First-principles data

## Bi2PdCs2 (No. 63)
PBEsol results
heat of formation: -0.40 eV/atom

## D023 titanium trialuminide
PET-OMat-S (machine-learned potential) results
heat of formation: -0.39 eV/atom
experiment: TiAl3 (γ, I4/mmm): formation enthalpy = -142.3 kJ/mol

## Sn4Ni2Au2PdCu (No. 156), (1+1) SL
optPBE-vdW results
remark: doubtful: it includes the strain energy of another functional's geometry
heat of formation: -0.12 eV/atom

## HfTi6In (P-6m2)
mBEEF results
remark: doubtful: it includes the strain energy of another functional's geometry
heat of formation: -0.04 eV/atom

## ScGaGeTe (P21/m), 2 + 2 superlattice
WC results
remark: doubtful: it includes the strain energy of another functional's geometry
heat of formation: -0.48 eV/atom

## SmNaTe2 (No. 166)
PBEsol results
heat of formation: -1.20 eV/atom

## Ag2RhRuW4 (No. 123), (1+1) SL
PET-MAD-S 1.6 (machine-learned potential) results
heat of formation: 0.51 eV/atom

## GaAl2WTiHf (No. 10), (2+2) SL
HSE06 results
heat of formation: -0.34 eV/atom